Calculated properties

## hexagonal La2O3 (P-3m1), Ge on La's site next to N on O's site, charge +1, spin 1/2, on the O site with 4 La at a mean 2.39 Å, about C1 symmetry, nucleus: La with 7 O at 2.40 to 2.75 Å, 4.98 Å from the atom with the most spin
HSE06 results
remark: this charge is never the stable one; the isotropic part lacks core polarization
lanthanum-139 principal hyperfine constant closest to zero: 16.7 MHz
¹³⁹La A-tensor principal component (intermediate in magnitude): 16.8 MHz
¹³⁹La A-tensor principal component (largest in magnitude): 34.3 MHz

## gas-phase dissociative electron attachment e⁻ + LaPhCl2 → LaCl2 + Ph⁻
CCSD(T)//ωB97X-D3(BJ) results
remark: not checked against measurements
thermochemical reaction threshold ΔE(0 K): 2.33 eV

## rutile (O₂Ti), Mo-on-Ti substitution (MoTi), charge 0, spin 1, about C2h symmetry, nucleus: Ti with 6 O at 1.93 to 1.98 Å, 3.58 Å from the atom with the most spin, mean of 2 alike
r²SCAN on HSE06 geometries results
remark: not checked against measurements
⁴⁷Ti quadrupolar coupling constant: -12.5 MHz

## V_N + F near the Al₂O₃/GaN(0001) interface, 4.1 Å into the GaN from interface 1, the Ga face, (0001), of GaN against Al2O3
HSE06 results
remark: one site in one model; a metastable level; this method missed its lab check
(+2/+1) charge transition level above the VBM of GaN: 2.76 eV
(+1/0) charge transition level above the VBM of GaN: 2.40 eV

## bare Ir(111), ordered monolayer of the phosphonic acid C11H25O4P (R-PO(OH)2 → RPO3H* + ½ H2, R = 11-hydroxyundecyl), 4.49 molecules per nm², 2 per cell
BEEF-vdW on rev-vdW-DF2 geometries results
remark: not checked against measurements
work function of the bare surface: 5.72 eV

## the reaction Ru(tmm)(CO)3* → Ru(CH2C(CH)CH2)(CO)3* + H* on Ru(0001) precovered with 7.5 CO per nm², 1.59 nm² cell, tmm: trimethylenemethane
rev-vdW-DF2 results
stretched C-H bond length in the TS geometry (bond breaking): 1.64 Å
TS imaginary mode frequency with a frozen slab (absolute value): 806 cm⁻¹
net charge on the adsorbate at the saddle point (Bader partitioning): -0.72 e
zero-point energy correction to the forward activation energy: -0.14 eV

## cubic Mo₃Si (Pm3̄n), unsupported 1.16-nm-thick nanosheet with (100) faces, made, 9 atomic layers, both faces Mo/Si-terminated
PBEsol + non-self-consistent spin-orbit coupling on rescaled r²SCAN geometries results
density of states at the Fermi level: 0.591 states/(eV atom)

## wet-etch step in which HF and H₃O⁺ in water jointly break the Si-Ge bond of the SiGe cluster model Si(OH)₃-GeH₃, 3 further explicit waters, etchant at 1 mol/L, its parts already together, associative path
r²SCAN-D4/SMD//B3LYP-D4 results
remark: this method missed its lab check; the change with temperature is unreliable; ωB97M-V's barriers for Ge and SiGe are far above those from measured etch rates
log10(k_Eyring/s⁻¹) per bond at 80 °C with 1 mol/L pre-associated etchant: 0.3